Calculated properties

Task: estimate the r2SCAN+SOC result for Hf4Ta3NbN4 (space group I4mm).
Answer: DOS within ~0.4 eV of E<sub>F</sub> 0.437 states/eV per atom and alloy formation enthalpy from the P4/nmm parent compounds HfNbN and HfTaN 0.902 meV/atom

Q: What does BEEF-vdW give for Hf replacing Ta (HfTa) (site 3 of 3) in Ru<sub>3</sub>Ta<sub>5</sub> (space group P4/mmm) (1 out of 20)?
A: The DOS within ~0.4 eV of E<sub>F</sub> is 0.908 states/eV per atom.

Task: estimate the r2SCAN+rVV10 result for a neutral Ag vacancy (VAg) in L12 Cu<sub>3</sub>Ag (supercell of 32 atoms).
Answer: DOS within ~0.4 eV of E<sub>F</sub> 0.301 states/eV per atom

Q: What does HSE06 give for a neutral interstitial O atom (O<sub>i</sub>) in Cu<sub>6</sub>Pt (space group R-3) (supercell of 28 atoms)?
A: The DOS within ~0.4 eV of E<sub>F</sub> is 0.210 states/eV per atom.

Q: What does PBEsol give for Ru<sub>3</sub>Ba<sub>2</sub>O<sub>10</sub> (space group C2/m)?
A: The DOS within ~0.4 eV of E<sub>F</sub> is 0.580 states/eV per atom.

Q: What does r2SCAN+D4 give for a neutral La interstitial in Ca2LaAl9 (space group C2/m) (36-atom cell)?
A: The DOS within ~0.4 eV of E<sub>F</sub> is 0.407 states/eV per atom.

Q: What does PBEsol give for Au replacing Pd (AuPd) in PdPt<sub>2</sub>Co (space group P4/mmm) (1 out of 8)?
A: The DOS within ~0.4 eV of E<sub>F</sub> is 1.126 states/eV per atom, the spin polarisation in the vicinity of the Fermi level is -26.54 % and the max. atomic spin moment m<sub>s</sub> is 2.017 Bohr magnetons.

Task: estimate the revTPSS result for Fe2PdB2 (space group P4/mbm).
Answer: DOS within ~0.4 eV of E<sub>F</sub> 0.638 states/eV per atom, spin polarisation in the vicinity of the Fermi level -31.65 % and max. atomic spin moment m<sub>s</sub> 2.172 Bohr magnetons